{"formula": "Ni23B6", "sg": "Fm-3m", "xc": "r2SCAN", "modulus of rigidity [GPa]": 97, "Young's modulus [GPa]": 255}
{"formula": "InAl2P3", "sg": "Cc", "xc": "r2SCAN", "modulus of rigidity [GPa]": 45, "Young's modulus [GPa]": 115}
{"formula": "RuSi4P4", "sg": "P1", "xc": "r2SCAN", "modulus of rigidity [GPa]": 96, "Young's modulus [GPa]": 231}
{"formula": "Hf3V2Ga6", "sg": "Pmmn", "xc": "r2SCAN", "modulus of rigidity [GPa]": 86, "Young's modulus [GPa]": 208}
{"formula": "Li4Ca3Si2N6", "sg": "C2/m", "xc": "r2SCAN", "modulus of rigidity [GPa]": 78, "Young's modulus [GPa]": 188}
{"formula": "Sc4Te5Se", "sg": "C2/m", "xc": "r2SCAN", "modulus of rigidity [GPa]": 24, "Young's modulus [GPa]": 60}
{"formula": "reidite (ZrSiO4)", "xc": "r2SCAN", "modulus of rigidity [GPa]": 115, "Young's modulus [GPa]": 298, "measured": "ZrSiO4 (zircon, I41/amd): shear modulus = 109 GPa (single crystal, 298 K, isotropic average, nonmetamict), Young's modulus = 165 GPa (ceramic, 298 K)"}
{"formula": "Al2Se3", "sg": "R-3c", "xc": "r2SCAN", "modulus of rigidity [GPa]": 44.6, "Young's modulus [GPa]": 114}
{"formula": "BaRh2Ge2", "sg": "I4/mmm", "xc": "r2SCAN", "modulus of rigidity [GPa]": 43, "Young's modulus [GPa]": 108}
{"formula": "ZrMnPt6", "sg": "P4/mmm", "xc": "r2SCAN", "modulus of rigidity [GPa]": 94, "Young's modulus [GPa]": 247}
{"formula": "Co3(BO3)(PO4)", "sg": "Cm", "xc": "r2SCAN+U", "modulus of rigidity [GPa]": 46, "Young's modulus [GPa]": 121}
{"formula": "stannite Cu2ZnGeTe4", "xc": "r2SCAN+rVV10", "modulus of rigidity [GPa]": 26.4, "Young's modulus [GPa]": 68.6}
{"formula": "Ca2As3", "sg": "P2/c", "xc": "r2SCAN", "modulus of rigidity [GPa]": 29, "Young's modulus [GPa]": 72}
{"formula": "NaCr2S4", "sg": "P2/m", "xc": "r2SCAN", "modulus of rigidity [GPa]": 25, "Young's modulus [GPa]": 63}
{"formula": "Li3CuV4O12", "sg": "C2", "xc": "r2SCAN", "modulus of rigidity [GPa]": 17, "Young's modulus [GPa]": 39}
{"formula": "Nb2Mn3Co", "sg": "P63/mmc", "xc": "r2SCAN", "modulus of rigidity [GPa]": 95, "Young's modulus [GPa]": 235}
{"formula": "SiAsS", "sg": "C2/m", "xc": "r2SCAN+rVV10", "modulus of rigidity [GPa]": 19, "Young's modulus [GPa]": 46}
{"formula": "HfVW", "sg": "Imma", "xc": "r2SCAN", "modulus of rigidity [GPa]": 54, "Young's modulus [GPa]": 148}
{"formula": "Li2SrSnSe4", "sg": "I-42m", "xc": "r2SCAN", "modulus of rigidity [GPa]": 18, "Young's modulus [GPa]": 46}
{"formula": "YHf2N3", "sg": "P-3m1", "xc": "r2SCAN", "modulus of rigidity [GPa]": 170, "Young's modulus [GPa]": 412}
{"formula": "Ti2Ni", "sg": "I4/mmm", "xc": "r2SCAN", "modulus of rigidity [GPa]": 65, "Young's modulus [GPa]": 171}
{"formula": "Mn5O8", "sg": "C2/m", "xc": "r2SCAN+U+rVV10", "modulus of rigidity [GPa]": 62, "Young's modulus [GPa]": 165}
{"formula": "Ni2Te3O8", "sg": "C2/c", "xc": "r2SCAN+U+rVV10", "modulus of rigidity [GPa]": 41, "Young's modulus [GPa]": 101}
{"formula": "Mg2Cd3TeS4", "sg": "Cm", "xc": "r2SCAN", "modulus of rigidity [GPa]": 18, "Young's modulus [GPa]": 48}